Calculations on the (010) InGaN$_2$ surface [Pmc2$_1$, #26] (17.5 Å film) with DFT (PBEsol) yield an ionization energy of 5.2 eV. Calculations on the (11$\bar{2}$0) hexagonal Y$_2$O$_2$S surface [P$\bar{3}$m1, #164] (7.5 Å film) with HSE06@PBE yield an ionization energy of 5.3 eV. With DFT (PBEsol), we obtain for the (11$\bar{2}$0) AgGaSeTe surface [P3m1, #156] (3.8 Å film) an ionization energy of 5.7 eV. With DFT (PBEsol), we obtain for the (110) CsCl-type CsI surface (19.1 Å film) an ionization energy of 5.0 eV. Measurements on CsI (Pm-3m) find an ionisation energy of 6.4 eV (photoemission threshold).